Calculated properties

ScGa3 on 4H-SiC(0001) was studied in DFT-r2SCAN, where its interfacial energy equals 1.23 J m-2. the LaSb5O12(10-14)/NbFeSb(110) interface was studied in r2SCAN+rVV10 with HSE06 band edges, where its valence band offset of LaSb5O12 with respect to NbFeSb equals -2.60 eV and its conduction band offset of LaSb5O12 with respect to NbFeSb equals 0.85 eV.